Computed values

crystal	case	functional	remark	core-level Zn 2p binding-energy shift (relative to its element's mean in the defect-free film, mean over 7 sites where that is Zn) [eV]	core-level Zn 2p binding-energy shift (relative to its element's mean in the defect-free film, lowest of 7 sites where that is Zn) [eV]	core-level Zn 2p binding-energy shift (relative to its element's mean in the defect-free film, highest of 7 sites where that is Zn) [eV]
amorphous InGaZnO4 of low density (4.75 g/cm³)	metal with a share of the trapped electrons at interstitial H (charge -1; with two electrons trapped on metals)	LAK ΔSCF on r2SCAN geometries	not checked against measurements; a learned potential made the glass; without the cell's charged background, about 0.2 eV higher per unit of positive charge; most sites may ionize in a larger cell; some sites include a lasting rearrangement of the glass; most sites are probably less stable than at charge +1	-0.19	-0.44	0.18